First-principles data

PBE predicts that a (110) film of NiAl (about 8 Å thick, with Pt for the outermost Al) has a workfunction of 5.14 eV.

PBE+D3(BJ) gives a free-standing 2D crystal of SnSSe in C2/m, #12 (2 layers thick) an ionization energy of 6.09 eV.

PBE+D3(BJ) gives a (0 0 1)-oriented surface of clinocervantite (SbO2) (9.1 Å thick) (remark: doubtful: it includes the strain energy of another functional's geometry) a surface energy σ of 1.64 J/m².

HSE06 gives S-site Sb (site 1 of 5) in HfSn2S5Se in P3m1, #156 (5% Sb doping) a calculated E_gap (HOMO-LUMO) of 0.000 eV.